First-principles data

When AlBP2 (Pmn21) (+1.6% uniaxial strain along [001]) is calculated with MACE-MPA-0 (machine-learned potential), the energy relative to the unstrained cell is 1.550 meV/atom and the uniaxial stress, positive in tension is 1.957 GPa.

When AsRbS₂ (Cc, no. 9) (-1% equibiaxial strain in (010)) is calculated with SevenNet-0 (machine-learned potential), the energy relative to the unstrained cell is 0.660 meV/atom and the mean in-plane stress, positive in tension is -0.315 GPa.

We ran PET-OMAD-S (machine-learned potential) on the Pt-Ag compound PtAg₃ (Pm-3m, no. 221) (uniaxially strained by +2% along [111]) and found that its energy relative to the unstrained cell is 3.144 meV/atom and its uniaxial stress, positive in tension is 3.190 GPa.

We ran vdW-DF2 on In₂GaTe₃ (indium gallium telluride) (P-3m1, no. 164) (+1% equibiaxial strain in (0001)) (remark: doubtful) and found that its energy relative to the unstrained cell is 1.133 meV/atom.

When MgSc2HfN4 (P2/m) (+2% uniaxial strain along [100]) is calculated with DFT-r2SCAN, the energy relative to the unstrained cell is 5.436 meV/atom and the uniaxial stress, positive in tension is 7.633 GPa.

When SbScSnTe₄ (R3m, no. 160) (under uniaxial strain of +2% in the [0001] direction, other dimensions fixed) is calculated with r2SCAN+rVV10, the energy relative to the unstrained cell is 1.865 meV/atom and the uniaxial stress, positive in tension is 0.891 GPa.

When GaGeP (P3m1, no. 156) ([0001]–[11-20] shear strain: +3%) is calculated with Hartree-Fock+SOC, the energy relative to the unstrained cell is 3.823 meV/atom and the shear stress is 1.841 GPa.

We ran DFT (LDA) on BaCa₂OP₂Sr (I4mm, no. 107) (under uniaxial strain of +1% in the [001] direction, other dimensions fixed) and found that its energy relative to the unstrained cell is 0.654 meV/atom and its uniaxial stress, positive in tension is 0.997 GPa.

We ran DFT-PBEsol on α-C₃Mg₂ (-3.6% equibiaxial strain in (001)) and found that its energy relative to the unstrained cell is 19.27 meV/atom and its mean in-plane stress, positive in tension is -6.611 GPa.

We ran MACE-MPA-0 (machine-learned potential) on Sc6Bi2SbS3 (C2/m) (-1.6% uniaxial strain along [010]) and found that its energy relative to the unstrained cell is 1.292 meV/atom and its uniaxial stress, positive in tension is -1.188 GPa.

We ran r2SCAN+D3(BJ) on S₃Se₃Sn₂Zr (P3m1, no. 156) (+1% equibiaxial strain in (0001)) and found that its energy relative to the unstrained cell is 2.247 meV/atom and its mean in-plane stress, positive in tension is 1.441 GPa.

When MgSc2GeO6 (P-3m1) (+1.6% biaxial strain in the (0001) plane, other dimensions held) is calculated with DFT (LDA), the energy relative to the unstrained cell is 5.848 meV/atom and the mean in-plane stress, positive in tension is 4.991 GPa.

When open-framework Si (Si24) (uniaxially strained by -1.6% along [010]) is calculated with DFT-r2SCAN, the energy relative to the unstrained cell is 3.355 meV/atom and the uniaxial stress, positive in tension is -3.092 GPa.

We ran DFT (LDA) on S₂Se₄Zr₃ (P-3m1, no. 164) (+1% equibiaxial strain in (0001)) and found that its energy relative to the unstrained cell is 2.086 meV/atom and its mean in-plane stress, positive in tension is 1.467 GPa.

We ran HISS on Ir₅Al₄Ge (iridium aluminum germanide) (P4/mmm, no. 123) (uniaxially strained by +1% along [110]) and found that its energy relative to the unstrained cell is 1.350 meV/atom and its uniaxial stress, positive in tension is 3.085 GPa.

When Ga5Al2P3Sb4 (R3m) (+1.5% biaxial strain in the (0001) plane) is calculated with DFT-PBEsol, the energy relative to the unstrained cell is 4.603 meV/atom and the mean in-plane stress, positive in tension is 1.927 GPa.

We ran GFN1-xTB (tight binding) on AlAs₂Ga₂P (I-4m2, no. 119) (uniaxially strained by +2% along [100]) and found that its energy relative to the unstrained cell is 2.291 meV/atom and its uniaxial stress, positive in tension is 1.594 GPa.

We ran rVV10 on CdSn₂I₆ (cadmium tin iodide) (C2/m, no. 12) (under uniaxial strain of +1% in the [100] direction, other dimensions fixed) and found that its energy relative to the unstrained cell is 0.281 meV/atom and its uniaxial stress, positive in tension is 0.223 GPa.

When CsCl-type FeSi (-2% equibiaxial strain in (110)) is calculated with CHGNet 0.3.0 (machine-learned potential), the energy relative to the unstrained cell is 5.833 meV/atom and the mean in-plane stress, positive in tension is -4.156 GPa.

When InGa4P3Sb2 (R3m) (+3% biaxial strain in the (0001) plane) is calculated with DFT-HSE06, the energy relative to the unstrained cell is 19.23 meV/atom and the mean in-plane stress, positive in tension is 3.935 GPa.

When BiGaO₃ (bismuth gallium oxide) (Pcca, no. 54) (uniaxially strained by -2.4% along [001]) is calculated with DFT-PBEsol, the energy relative to the unstrained cell is 1.590 meV/atom and the uniaxial stress, positive in tension is -1.527 GPa.

We ran PET-OMAD-S+D3(BJ) (machine-learned potential) on GaAl2P3 (P3m1) (-2.4% uniaxial strain along [0001], other dimensions held) and found that its energy relative to the unstrained cell is 5.889 meV/atom and its uniaxial stress, positive in tension is -4.010 GPa.

When wurtzite AsIn (P6₃mc, no. 186) (uniaxially strained by -1.6% along [0001]) is calculated with vdW-DF2, the energy relative to the unstrained cell is 1.916 meV/atom and the uniaxial stress, positive in tension is -1.170 GPa.

We ran MACE-MPA-0 (machine-learned potential) on Cs2AgCl7 (I4/mmm) (+0.8% uniaxial strain along [001]) and found that its energy relative to the unstrained cell is 0.280 meV/atom and its uniaxial stress, positive in tension is 0.322 GPa.